When an inhibitor layer of pyrrole (bound by pyrrole → C4H4N* + ½ H2) on clean (100)-oriented TiN surface (A = 1.78 nm² per cell) is calculated with RPBE//r²SCAN+rVV10 (remark: r2SCAN+rVV10 missed its lab check on layers' densities and losses), the differential adsorption reaction energy per molecule, 3.9 → 4.5 molecules/nm² (negative = exothermic) is 1.38 eV.

When Pca21-phase HfO2 doped with 6.25% Al and 6.25% Sc (cation-site basis) and containing 3.12% compensating O vacancies (O-site basis) (fully relaxed, one Hf28Al2Sc2O62 special quasirandom structure (SQS), single-domain, x_1 along the long axis and x_3 along P, with P referenced to fluorite) is calculated with PBEsol (remark: not checked against measurements; uncertain, as one strain is very soft), the piezoelectric strain coefficient d31 is 12.3 pm/V, the piezoelectric strain coefficient d32 is -17.4 pm/V, the piezoelectric strain coefficient d15 is -8.9 pm/V and the piezoelectric strain coefficient d24 is 68.1 pm/V.

We ran ωB97M-V//ωB97X-D3(BJ) on the gas-phase fragmentation of the rearranged BOCl2⁺ cation to BCl2⁺ and atomic oxygen (remark: not checked against measurements) and found that its ΔE of dissociation at 0 K is 2.61 eV.

We ran ωB97M-V/C-PCM//B3LYP-D4 on the aqueous reaction CH3C(O)OOH + Ge(OH)(GeH3)(SiH3)2 → CH3COOH + Ge(OH)(SiH3)2(OGeH3) (undissociated molecules at 1 mol/L in pure water, no explicit solvent) (remark: checked against only a few measurements) and found that its ΔrG(25 °C) is -359.2 kJ mol⁻¹.

When the gas-phase dissociation SiHBr2I⁺ → SiHBr2 + I⁺ is calculated with ωB97M-V//ωB97X-D3(BJ) (remark: not checked against measurements), the ΔE of dissociation at 0 K is 3.70 eV.

When a surface Mo atom (bonded to 10 Mo, and to In of the adsorbate; 0.1 Å below the adsorbate-free surface's top heavy atom; one of 2 alike) beside the adsorbed product of the step InMe3 → InMe2* + Me* on clean Mo(110) (adsorbed at an areal density of 0.89/nm²) is calculated with PBEsol ΔSCF on r²SCAN+rVV10 geometries (remark: its lab check passed, but had no case like this; the product may have lower forms), the Mo 3d5/2 binding energy (referenced to the Fermi level, calibrated to one measured line) is 227.52 eV and the molybdenum 3d5/2 core-electron binding energy shift (ΔCEBE) from the same level in the substrate is -0.37 eV.

We ran HSE06 on r²SCAN geometries on an O vacancy holding one H (charge 0; as H on metal; the missing O was bonded to 2 In and 2 Zn; nearest metals In at 1.9 Å, In at 2.2 Å, Zn at 2.3 Å, Zn at 2.5 Å and In at 3.5 Å) in a-In–Ga–Zn–O with cation ratio In:Ga:Zn = 1:1:4 (remark: not checked against measurements; a learned potential made the glass; it may ionize in a larger cell; this form is never the stable one in HSE06) and found that its overall ESR hyperfine broadening from In, Ga and H nuclei (standard deviation σ) is 280.6 mT, its standard deviation of the full EPR spectrum due to In, Ga and H hyperfine splittings excluding the largest-contributing nucleus is 112.4 mT and its normalized participation ratio of the spin density (~160-atom cell) is 0.051.

We ran PBEsol + Kubo-Greenwood on ZrN with an amorphous structure (simulated melt quench, clamped nuclei) (remark: the same calculation in r2SCAN missed its lab check on glasses; the true value may be far higher, owing to localization; a learned potential made the glass) and found that its ρ_res is 314 μΩ cm.

When an O vacancy in amorphous In-Ga-Zn oxide (In:Ga:Zn = 5:1:3) (168-atom sample no. 2) is calculated with r²SCAN + transition-state theory (remark: a learned potential made the glass; not checked against measurements; corrected for the glass's own relaxation), the common logarithm of the defect's diffusion coefficient in cm² s⁻¹, charge state +2, 100 °C is -17.8, the common logarithm of the defect's diffusion coefficient in cm² s⁻¹, charge state +2, 200 °C is -14.5, the common logarithm of the defect's diffusion coefficient in cm² s⁻¹, charge state +2, 300 °C is -12.4 and the common logarithm of the defect's diffusion coefficient in cm² s⁻¹, charge state +2, 400 °C is -10.9.

When an antiparallel bilayer of HfSe2 with its upper layer shifted 5/12 of the cell's long diagonal from AbC CbA stacking (at -2% biaxial strain, sites lettered from the bottom, anions in capitals, AbC AcB is at 1/3) is calculated with r²SCAN+rVV10 (remark: not checked against measurements), the total energy minus that of the AbC AcB-stacked structure is 7.04 meV per unit cell, the interlayer distance between facing atomic planes is 3.237 Å and the potential step ΔV (upper minus lower vacuum) is 49.0 mV.

We ran RPBE//rev-vdW-DF2 on POF3 adsorbed on Ir(111) precovered with 2.9 PF3 per nm² (1.03 nm² cell) (remark: the same calculation in rev-vdW-DF2 missed its lab check on clean surfaces) and found that its adsorption energy (negative values indicate binding) is 0.61 eV and its E_ads − E_ads(clean surface), positive if weaker is 0.04 eV.

We ran ωB97M-V//ωB97X-D3(BJ) on gaseous (CH2SiH3)2 (name: 1,4-disilabutane) and found that its C 2p weight in the hole orbital created by vertical ionization is 54 %, its Si 3p weight in the hole orbital created by vertical ionization is 23 %, its H 1s weight in the hole orbital created by vertical ionization is 19 % and its hole-orbital RMS radius (vertical ionisation) is 2.0 Å.